According to AMSET without the carriers' screening of phonons (r²SCAN's bands fitted to HSE06's, with spin-orbit coupling), Sb$_2$TeS$_2$ (R$\bar{3}$m, no. 166) has a fraction of electron scattering due to polar phonons in the pure crystal at 600 K of 90 %, an n-type power factor anisotropy at 600 K (AMSET, best-axis peak over worst-axis value at the same doping) of 3.2, an n-type PF_max at 600 K (AMSET, best axis) of 22.5 μW/(cm K²), an AMSET n-type conductivity at 600 K for n = 10¹⁹ cm⁻³ of 67 S/cm and a μ$_e$ (n = 10¹⁹ cm⁻³, 600 K, AMSET) of 42 cm²/(V s).
According to AMSET without the carriers' screening of phonons (r²SCAN's bands fitted to HSE06's, with spin-orbit coupling), Cd$_2$ZnTe$_2$S (Cmc2$_1$, no. 36) has a fraction of electron scattering due to polar phonons in the pure crystal at 600 K of 96 %, an n-type power factor anisotropy at 600 K (AMSET, best-axis peak over worst-axis value at the same doping) of 1.3, an n-type PF_max at 600 K (AMSET, best axis) of 5.5 μW/(cm K²), an AMSET n-type conductivity at 600 K for n = 10¹⁹ cm⁻³ of 197 S/cm and a μ$_e$ (n = 10¹⁹ cm⁻³, 600 K, AMSET) of 123 cm²/(V s).